CH3OH* + Cl* → CH3O* + HCl* on Rh(100) by RPBE//rev-vdW-DF2 (remark: freeing the products takes more than this barrier; the path's real top is probably higher; only an estimate, as no saddle converged; a reactant or product has no intact minimum) → activation barrier from the separately adsorbed reactants 1.24 eV
surface reaction Ir(acetylacetonate)* + O* → Ir* + CH3C(O)2CHC(CH3)O* on Ir(100), acac: acetylacetonate by r2SCAN+rVV10//rev-vdW-DF2 (remark: the same calculation in rev-vdW-DF2 missed its lab check) → activation barrier from the separately adsorbed reactants 1.68 eV